crystal; symmetry; system; functional; remark; result
stannite SnCdCu2S4; I-42m; lutetium-for-cadmium substitution, 1/4 substitution; HSE06; -; calculated energy gap between occupied and unoccupied states 0.000 eV
trigonal Ag2CaSrAs2; P-3m1; neutral silver-on-arsenic antisite defect, 24 atoms/cell; HSE06; -; calculated energy gap between occupied and unoccupied states 0.000 eV
rhombohedral HgCd5SSe5; R3; phosphorus-for-selenium substitution (site 2 of 3), 1/20 substitution; LDA; -; calculated energy gap between occupied and unoccupied states 0.000 eV
Sc4CoSb; C2/c; neutral Sb-on-Sc antisite (13-fold site), 24-atom cell; HSE06; -; calculated energy gap between occupied and unoccupied states 0.042 eV
trigonal SnGe12Si3; P3m1; neutral missing germanium atom (site 5 of 12), 64 atoms/cell; HSEsol; doubtful: the moment doesn't fit the electron count, so bands are partly filled on this k-mesh; "calculated energy gap between occupied and unoccupied states 0.000 eV; total magnetization of the cell 1.5 Bohr magnetons; largest local spin magnetic moment μ_spin 0.241 Bohr magnetons"
monoclinic Nb2Ba2O7; P21; scandium-for-barium substitution (12-fold site), 1/8 substitution; RS-DDH; -; calculated energy gap between occupied and unoccupied states 0.000 eV
In7P4AsSb2; Cm; -; r2SCAN; -; calculated energy gap between occupied and unoccupied states 0.110 eV
rhombohedral In8As7Sb; R3; neutral arsenic-on-indium antisite defect (site 1 of 4), 32 atoms/cell; MS0; -; calculated energy gap between occupied and unoccupied states 0.106 eV
fergusonite NbYO4; -; rhodium-for-niobium substitution, 1/4 substitution; DD-r2SCANH; -; "calculated energy gap between occupied and unoccupied states 2.530 eV; total magnetization of the cell 2 Bohr magnetons; largest local spin magnetic moment μ_spin 0.970 Bohr magnetons"
Co2GeSi; R3; Sb substituting for Ge (site 2 of 2), 1 in 8; r2SCAN; -; calculated energy gap between occupied and unoccupied states 0.000 eV
trigonal GaInP2; P3m1; neutral missing phosphorus atom (next to 3 Ga and 1 In), 36 atoms/cell; LDA; -; calculated energy gap between occupied and unoccupied states 0.000 eV
trigonal Sn4S3Se5; P3m1; arsenic-for-selenium substitution (site 2 of 5), 1/15 substitution; DSH; -; calculated energy gap between occupied and unoccupied states 0.000 eV
Hg4Zn2Se3Te3; Pm; Bi substituting for Te (next to 4 Hg), 1 in 6; r2SCAN0; -; calculated energy gap between occupied and unoccupied states 0.000 eV
trigonal V2Nb2Ta3N7; P3m1; tungsten-for-tantalum substitution (site 2 of 3), W doping level: 8.33%; HSE06; -; calculated energy gap between occupied and unoccupied states 0.000 eV
monoclinic Sn3Ge8Si; Cm; -; SCAN; -; calculated energy gap between occupied and unoccupied states 0.000 eV
tetragonal HgS; P42/mnm; neutral sulfur-on-mercury antisite defect, 32 atoms/cell; HSE06; -; calculated energy gap between occupied and unoccupied states 0.366 eV